Calculations on the reaction Si-O + HF → Si-F + H-O of one molecule with one Si-O bond in amorphous-phase CaMgSi2O6 (at one 1.6 Å bond picked as typical, with the attacked Si bonded to 4 O, and the leaving O to 1 Si, 1 Mg and 1 Ca at angles of 118° and 144° to the bond) with r2SCAN+rVV10 (remark: this method missed its lab check on reaction energies; a learned potential made the glass; other bonds change too; the search is unsure in glasses with a metal; the molecule splits at another bond first) yield a reaction energy relative to the gas-phase molecule and the pristine glass (negative = exothermic) of -0.31 eV. Calculations on polar o-HfO2 with 6.25% of the cations replaced by In and 1.56% of the O sites left vacant as compensation (in-plane lattice fixed to the polar phase's (111) plane at 0% biaxial strain, most stable orientation of this phase, one Hf30In2O63 special quasirandom structure) with r2SCAN+rVV10 yield an effective coordination of In atoms of 6.1, an average first-shell bond length of In of 2.180 Å, an effective coordination of Hf atoms of 6.7, an average first-shell bond length of Hf of 2.129 Å, an effective coordination of O atoms of 3.4 and an average first-shell bond length of O of 2.131 Å. Calculations on gaseous SnCl3(dmae) (name: trichloro(2-dimethylaminoethoxo)tin) with binary-encounter-Bethe (BEB) theory on G0W0 levels//ωB97X-D3(BJ) (remark: not checked against measurements) yield a peak position of the electron-impact ionization cross section of 72 eV. With rev-vdW-DF2, we obtain for the step in which adsorbed Al(CH3)2Cl2 and adsorbed NiCl react to give adsorbed Al(CH3)Cl2 and adsorbed Ni(CH3)Cl on Al-terminated Ni2Al3(10-11) (remark: this method puts whole depositions too far uphill) a ΔE_r (each adsorbed species calculated separately) of -0.40 eV. Calculations on the band of the C-H stretch of CH3 bonded to N (the higher in wavenumber of 2 such; one mode per cell) at the reacting site after the step SiMe3(NMe2) → SiMe3* + NMe2* on (2×2)-O/Ru(0001), 0.25 ML in hcp hollow sites (A_cell = 1.0 nm²) with rev-vdW-DF2 (remark: such values missed their lab check in r2SCAN+rVV10; the product may have lower forms) yield a harmonic normal-mode frequency of 2904 cm-1. Calculations on an O vacancy holding one H (charge 0; as H on metal; the missing O was bonded to 3 Ga and 1 Zn; nearest metals Ga at 1.6 Å, Ga at 1.9 Å, Ga at 2.0 Å, Zn at 2.6 Å and Ga at 3.5 Å) in amorphous Ga-Zn oxide (Ga:Zn = 5:1) with LAK on r2SCAN geometries (remark: not checked against measurements; a learned potential made the glass; this form is never the stable one in HSE06) yield a standard deviation of the complete electron paramagnetic resonance line shape from hyperfine coupling to indium, gallium and hydrogen nuclei of 88.1 mT, an overall ESR hyperfine broadening from In, Ga and H nuclei (standard deviation σ, single dominant nucleus excluded) of 23.1 mT and a fractional spin participation ratio in a supercell of approximately 170 atoms of 0.038. With LAK ΔSCF on r2SCAN geometries, we obtain for an In atom (with a share of the trapped electrons; neighbours O at 2.08, 2.15 and 2.16 Å; nearest metal Zn at 2.74 Å; 1.78 Å from the defect) at an O vacancy with one H 4.2 Å away (charge -1; as H on metal; the missing O was bonded to 1 In and 2 Ga; the metals nearest to the vacant site are Zn at 1.7 Å, In at 1.8 Å, In at 2.3 Å, In at 2.4 Å and Ga at 3.5 Å) in amorphous multicomponent oxide with In, Ga and Zn cations in a mole ratio of 4:1:1 (remark: not checked against measurements; a learned potential made the glass; metals trap two of the electrons, and in HSE06 such forms are almost never as stable as charge +1; without the cell's charged background, about 0.2 eV higher per unit of positive charge) a core-electron binding energy shift ΔCEBE of In 3d from the In mean in the defect-free film of 0.08 eV. With r²SCAN, we obtain for P on O's site in MgAl2O4 spinel (Fd-3m) a d_min(P–O), q = +3 of 1.75 Å, a P displacement from the ideal lattice site, charge state +3 of 1.15 Å, a d_min(P–Mg), q = +1 of 2.36 Å and a P displacement from the ideal lattice site, charge state +1 of 0.58 Å. With transition-state theory on PBEsol with r2SCAN+rVV10's prefactor, we obtain for Nb/W(110), single adatom at a close-packed step (remark: the same calculation in r2SCAN+rVV10 missed its lab check on barriers; the prefactor is assumed, and may be tenfold off) a step-edge exchange rate per path for adatom descent at 25 °C of 9.1e-11 s⁻¹, a step-edge exchange rate per path for adatom descent at 100 °C of 2.8e-06 s⁻¹, a step-edge exchange rate per path for adatom descent at 250 °C of 0.35 s⁻¹ and a step-edge exchange rate per path for adatom descent at 400 °C of 240 s⁻¹. With r²SCAN, we obtain for an O atom (bonded to 2 W at 2.14 to 2.15 Å and 2 Hf at 2.26 to 2.40 Å; 3.1 Å from the defect's centre; 1.5 Å into the amorphous HfO2 from the electrode's outer plane) at N on O's site (1.3 Å outside the electrode's outer plane) in a stack of amorphous HfO2 sandwiched between W(110) electrodes with 6.2 additional O atoms/nm² (remark: one small model of the interface; the stack has a lower, rebuilt form) a net atomic charge of O from Bader analysis of the ground state of -1.30 e and an on-site electron population difference, core-hole state minus ground state, in bands within ~1 eV of E_F of -0.02. Calculations on (Y, P) co-doped monoclinic HfO2 (P21/c) with 3.12% Y and 3.12% P on the cation sites (stress-free, Hf30YPO64 SQS supercell, one configuration) with LDA yield a ⟨ε^S⟩, static relative permittivity of 17.0, a smallest principal static relative permittivity, strain-clamped of 14.5, an intermediate principal clamped static permittivity ε^S of 17.5 and a largest principal static relative permittivity ε^S of 19.2. Calculations on the Al_Mg–B_Mg complex in magnesia (charge +1, spin 1/2, about Cs symmetry, nucleus: Mg with 6 O at 2.04 to 2.12 Å and 1 B at 2.53 Å, 2.53 Å from the atom with the most spin) with PBEsol on HSE06 geometries (remark: the isotropic part lacks core polarization) yield an A_iso(²⁵Mg) of -6.97 MHz and an anisotropic ²⁵Mg hyperfine coupling constant b (A∥ = a + 2b) of -0.13 MHz. Calculations on an In atom (bonded to 5 O and 1 H; to 6 O without the defect; 2.05 Å from the defect) at an O vacancy holding one H (charge -1; as H on metal; the missing O was bonded to 4 In; nearest metals In at 2.0 Å, In at 2.2 Å, In at 2.3 Å, In at 2.6 Å and Zn at 3.5 Å) in amorphous InZnO_x (In/Zn = 2/1) with r²SCAN (remark: such values missed their lab check, which had only other elements; a learned potential made the glass; it may ionize in a larger cell; metals trap two of the electrons, and in HSE06 such forms are almost never as stable as charge +1) yield a C_Q (e²qQ/h) of ¹¹⁵In of -102 MHz and a quadrupole asymmetry parameter η of 0.74. Calculations on the ligand transfer F* + Zn(C2H5)2 → C2H5* + ZnF(C2H5), which hands C2H5 to a top Zr atom (originally bonded to 5 F and 3 O) on fluorinated m-ZrO2(-111) with 18.0 F/nm² (A = 1.33 nm² per surface cell) with transition-state theory on r2SCAN+rVV10 (remark: this method missed its lab check on barriers; the products lie above the transition state; the starting site has a lower form; the surface is metastable, as it has a lower form) yield a log10 of the pseudo-first-order rate constant in s⁻¹ per free site, from the gas at 1 Torr and 150 °C of -3.5, a log10 of the pseudo-first-order rate constant in s⁻¹ per free site, from the gas at 1 Torr and 250 °C of -3.0, a log10 of the pseudo-first-order rate constant in s⁻¹ per free site, from the gas at 1 Torr and 350 °C of -2.6, a log10 of the surface reaction rate constant in s⁻¹ at 150 °C, from the adsorbed state of 2.5, a log10 of the surface reaction rate constant in s⁻¹ at 250 °C, from the adsorbed state of 4.2 and a log10 of the surface reaction rate constant in s⁻¹ at 350 °C, from the adsorbed state of 5.4. Calculations on Co(acac)3 adsorbed on Si-terminated CoSi2(111) precovered with 4.0 CH3 per nm² (1.49 nm² cell, acac: acetylacetonate) with rev-vdW-DF2 (remark: this method missed its lab check on clean surfaces; it binds differently on the clean surface) yield a ΔΔE_ads vs. clean surface (positive = weaker binding) of 0.18 eV. Calculations on the reaction MoCp2Cl2* → MoCpCl2* + (Cp)* on Mo(110) precovered with 9.1 CO per nm² (lateral cell area: 1.75 nm²) with harmonic transition-state theory on r2SCAN+rVV10//rev-vdW-DF2 (remark: the same calculation in rev-vdW-DF2 missed its lab check on clean surfaces' barriers; the barrier may be far too high, as the path may not begin at the reactant's lowest pose; any barrier to entering the layer is left out; no saddle, and the path may rise further; may be too fast, as any rise to the separated fragments isn't counted) yield a log₁₀ of the reaction probability per gas-surface collision at 300 °C, without blocking by the layer of 0.0. With HSE, we obtain for the Mg_C–N_C complex in cubic diamond (carbon) (charge 0, spin 1/2, about Cs symmetry, nucleus: C with 4 C at 1.49 to 1.56 Å and 1 Mg at 2.53 Å, 1.49 Å from the atom with the most spin, mean of 2 alike) a ¹³C hyperfine A-tensor eigenvalue closest to zero of -13.1 MHz, a principal ¹³C hyperfine coupling constant of intermediate magnitude of -18.7 MHz, a largest-magnitude principal value of the ¹³C hyperfine tensor of -20.5 MHz and a core-polarization correction to the ¹³C Fermi-contact hyperfine coupling of 0.24 MHz. With LAK ΔSCF on r2SCAN geometries, we obtain for an O atom (of a hydroxyl; neighbours Ga at 1.89 Å (which has 4 O), Ga at 1.90 Å (4 O); H at 1.018 Å; 1.02 Å from the defect) at interstitial H (charge +1; as a hydroxyl; nearest metals Ga at 2.3 Å, Ga at 2.5 Å, Ga at 2.6 Å, Ga at 3.0 Å and Ga at 3.2 Å) in amorphous In-Ga oxide (In:Ga = 1:5) (remark: a learned potential made the glass; without the cell's charged background, about 0.2 eV higher per unit of positive charge) a core-electron binding energy shift ΔCEBE of O 1s from the O mean in the defect-free film of 1.45 eV. Calculations on a short-circuited RuO2(100)/Hf0.5Zr0.5O2(001)/RuO2(100) capacitor with a polar Pca2_1 film and O-terminated electrodes (8 cation planes thick, ordered alloy, rutile RuO2 strained to fit the film, abrupt single-domain model, polarization counted from cubic fluorite, with 1/2 O added and 1/2 H added for each outermost cation at its top interface, polarized toward the top interface, planes counted from the interface that the polarization points away from) with r2SCAN+rVV10 (remark: not checked against measurements) yield a mean QTAIM charge of the cations in cation plane 1 of 2.66 e, a mean QTAIM charge of the cations in cation plane 2 of 2.67 e, a mean QTAIM charge of the cations in cation plane 3 of 2.67 e, a mean QTAIM charge of the cations in cation plane 4 of 2.67 e, a mean QTAIM charge of the cations in cation plane 5 of 2.67 e and a mean QTAIM charge of the cations in cation plane 6 of 2.67 e. Calculations on an O atom (bonded to 2 Ga; 3.75 Å from the defect) at an O vacancy (charge 0; the missing O was bonded to 3 Ga; nearest metals Ga at 1.4 Å, Ga at 1.7 Å, Ga at 2.3 Å, Ga at 3.3 Å and Ga at 3.4 Å) in Ga2O3 with an amorphous structure with HSE06 on r2SCAN geometries (remark: such values missed their lab check; a learned potential made the glass; includes a lasting rearrangement of the glass) yield a ¹⁷O quadrupolar coupling constant C_Q of 5.96 MHz. With optB88-vdW//rev-vdW-DF2, we obtain for Ni(PF3)2 adsorbed on Al-terminated NiAl(100) (remark: the same calculation in rev-vdW-DF2 missed its lab check) a formation energy relative to Ni(s), HF(g), PH3(g) and H2(g) of -6.26 eV. Calculations on bismuth diffusion along the Σ5 (310)[001] symmetric tilt grain boundary in fcc copper with r²SCAN (remark: this method missed its lab check) yield a Q ∥ [001] (incl. any defect formation) of 1.84 eV, a Q ∥ [1-30] (incl. any defect formation) of 2.01 eV, an activation energy difference relative to bulk diffusion, along the easiest direction of 0.38 eV and a difference between grain-boundary and bulk activation energies plus segregation energy (lowest-barrier direction) of -1.29 eV. With r²SCAN, we obtain for the C_O–W_Hf complex in monoclinic hafnium dioxide (P21/c) (charge +2, on the O site with 3 Hf at 2.04 to 2.14 Å, atom: W with 1 C at 1.88 Å and 6 O at 1.99 to 2.14 Å, part of the defect) a ground-state q_Bader(W) of 2.52 e. With LC-ωPBE-D3(BJ)/SMD//B3LYP-D4, we obtain for the wet-etch step in which aqueous OH⁻ breaks the Al-N bond of the AlN cluster model Al(NH2)2(NH3)-NHAl(NH2)2(NH3) (1 M etchant, +3 explicit H2O, hydrolytic cleavage) (remark: this method missed its lab check; includes the metal's uptake of water; the metal may hold too few waters; forms with a further bridge, which can be much lower, were left out) a Gibbs energy of activation Δ‡G from separated reactants (aluminum–nitrogen bond cleavage, T = 25 °C) of -83.6 kJ/mol and a ΔG_PC relative to isolated reactants (T = 25 °C) of -115.7 kJ/mol.